Calculated properties

Formula & Symmetry & Method & Result \\
\hline
lanthanum nickel copper antimonide (La$_{2}$Ni$_{3}$CuSb$_{4}$) & P$\bar{4}$m2 & r2SCAN & ⟨ε$_{2}$^inter⟩ (800–2500 nm) 30 \\
ZnCN$_{3}$H$_{6}$I$_{3}$ & P1 & r2SCAN+rVV10 & average QTAIM atomic volume of Zn 15.5 Å3; average QTAIM atomic volume of C 4.6 Å3; average QTAIM atomic volume of N 18.0 Å3; average QTAIM atomic volume of H 3.5 Å3; average QTAIM atomic volume of I 50.5 Å3 \\
SrCu2(SeO3)2Cl2 & P21 & r2SCAN & elastic modulus c$_{46}$ -0.9 GPa \\
La$_{4}$Zn$_{3}$Sn intermetallic & R$\bar{3}$m & r2SCAN & ω$_{p}$ 2.94 eV; Fermi-surface rms average of v$_{F}$ 2.82 ×10⁵ m/s; product of resistivity and mean free path 19.5 ×10⁻¹⁶ Ω m²; smallest principal plasma frequency 2.47 eV; largest intraband plasma frequency 3.15 eV; resistivity scaling figure of merit ρλ for the best axis 17.4 ×10⁻¹⁶ Ω m² \\
ScZrPd intermetallic & P4mm & r2SCAN & absorption cross section per unit volume of a small sphere in water from 400 to 700 nm 23 μm²/μm³; absorption cross section per unit volume of a small sphere in water from 700 to 1350 nm 4.7 μm²/μm³ \\
thallium iodide (TlI) & Fm$\bar{3}$m & r2SCAN+rVV10 & valence-band separation E$_{v1}$ − E$_{v2}$ 1.26 eV \\
FeNi$_{5}$Al$_{6}$ intermetallic & Cmmm & r2SCAN & logarithmic derivative of the magnetic moment with respect to volume 1.61; K 170 GPa \\
actinium scandium vanadium oxide (Ac$_{2}$ScVO$_{6}$) & P2$_{1}$/c & r2SCAN+U & electric field gradient V$_{zz}$ at Sc 0.66 ×10²¹ V/m²; quadrupole asymmetry parameter for scandium 0.78; magnitude of e²qQ/h at the Sc site 3.53 MHz; frequency of the uppermost Sc NQR line 0.709 MHz; electric field gradient V$_{zz}$ at Ac -21.1 ×10²¹ V/m²; quadrupole asymmetry parameter for actinium 0.39 \\
MgAg$_{3}$Al$_{3}$ intermetallic & R$\bar{3}$ & r2SCAN & CIELAB lightness 76; a* (CIELAB colour) 0.00; CIELAB b* (+ yellow, − blue) -11; C* value in CIELAB color space 11 \\
Zr$_{6}$Cu$_{7}$Zn$_{16}$ intermetallic & Fm$\bar{3}$m & r2SCAN & CIELAB lightness 80; a* (CIELAB colour) -3; CIELAB b* (+ yellow, − blue) 7; C* value in CIELAB color space 7 \\
C$_{23}$H$_{14}$Br$_{2}$O & P$\bar{1}$ & r2SCAN+rVV10 & electron density-of-states effective mass 7.4 mₑ; effective density of states for electrons at room temperature 5e+20 per cm³; CB1–CB2 separation 0.01 eV; valence-band hole effective mass 13 mₑ; hole DOS mass m$_{dh}$ 7.3 mₑ; effective density of states at the valence band edge at room temperature 5e+20 per cm³ \\
magnesium zinc titanium oxide (MgZnTi$_{2}$O$_{6}$) & C2/c & r2SCAN & electron density-of-states effective mass 6.8 mₑ; effective density of states for electrons at room temperature 4.5e+20 per cm³; CB1–CB2 separation 0.04 eV; valence-band hole effective mass 4.0 mₑ; hole DOS mass m$_{dh}$ 5.9 mₑ; effective density of states at the valence band edge at room temperature 3.6e+20 per cm³ \\
Ba$_{8}$Bi$_{3}$PBr$_{4}$ & R$\bar{3}$m & r2SCAN+rVV10 & electric field gradient V$_{zz}$ at Bi 12.4 ×10²¹ V/m²; quadrupole asymmetry parameter for bismuth 0.30; magnitude of e²qQ/h at the Bi site 126 MHz; frequency of the uppermost Bi NQR line 20.9 MHz; electric field gradient V$_{zz}$ at P 1.53 ×10²¹ V/m²; quadrupole asymmetry parameter for phosphorus 0.00 \\
Ru2Rh2Pt & P-3m1 & r2SCAN & λ$_{dip}$ (reflectance) 540 nm; reflectance R(λ$_{dip}$) 73 % \\
CoIr$_{2}$ intermetallic & I4/mmm & r2SCAN & CIELAB lightness 89; a* (CIELAB colour) 0.00; CIELAB b* (+ yellow, − blue) 2; C* value in CIELAB color space 2 \\
rubidium calcium cadmium oxide (Rb$_{2}$CaCd$_{2}$O$_{4}$) & C2/m & r2SCAN & hole effective mass at 2° from [10$\bar{1}$] 2.2 mₑ; hole mass along the b-axis 3.3 mₑ; hole effective mass at 22° from the normal to the ab plane 6.1 mₑ \\